Calculated properties

When tetragonal Au1 In5 S4 Se4 (P-42m, tetragonal) is calculated with r²SCAN+rVV10, the ρ is 5.43 g/cm³, the E_hull (compound itself excluded from the hull) is 52 meV per atom and the cohesive energy is 3.45 eV atom⁻¹.
We ran r²SCAN+rVV10 on tetragonal Ga2 Ge1 Te1 (I-42d, tetragonal) and found that its bulk modulus B is 56 GPa.
When trigonal Au1 Ni1 Sn2 (P-3m1, trigonal) is calculated with DFT-r2SCAN, the net magnetization is 0.00 Bohr magnetons per atom.
We ran r²SCAN, at 300 K with vibrations on orthorhombic ordered Sn0.75Si0.25O2 (Immm, orthorhombic) and found that its equilibrium volume at 300 K (r2SCAN + phonons) is 11.07 Å³/atom.
When the (011) facet of orthorhombic Ag5 Cd5 Sr2 (Pmmm, orthorhombic) is calculated with DFT-r2SCAN, the surface energy is 0.72 J/m2.
When monoclinic Al1 O4 Ta1 (C2/m, monoclinic) is calculated with DFT-r2SCAN, the calculated energy band gap is 4.67 eV.
We ran DFT-r2SCAN on the (101) facet of tetragonal Cd2 Cu1 In1 Se4 (I-42m, tetragonal) and found that its surface energy is 0.43 J/m2.
We ran HSE06 with spin-orbit coupling on pyrite-type PbO2 (Pa-3, cubic) and found that its E_inv (HSE06, negative for inverted bands) is -0.09 eV, its HSE06+SOC band gap is 0.00 eV and its topological bandgap Eg,topo (HSE06) is 0.00 eV.
When Ca4GeN4 (P21/c) is calculated with DFT-r2SCAN, the net magnetization is 0.00 Bohr magnetons per atom.
We ran DFT-r2SCAN on orthorhombic In1 O5 V2 (Cmcm, orthorhombic) and found that its Λ at κ_cum/κL = 0.5 (r2SCAN phonon BTE, 300 K) is 23.7 nm, its four-phonon contribution to the total scattering rate of heat-carrying phonons at 300 K (BTE, r2SCAN) is 10.2 % and its bulk-normalised phonon thermal conductivity κph/κph,bulk at grain size d = 50 nm and T = 300 K (r2SCAN) is 63 %.
When the (100) surface of CoPtSn4 (P4/mmm) (no spin) is calculated with DFT-r2SCAN, the vacuum work function is 4.47 eV.
We ran DFT-r2SCAN on DyMn2O6 (P-31m) and found that its ρ is 6.10 g/cm³, its E_hull (compound itself excluded from the hull) is 61 meV per atom and its density of states at the Fermi energy is 0.63 per eV per atom.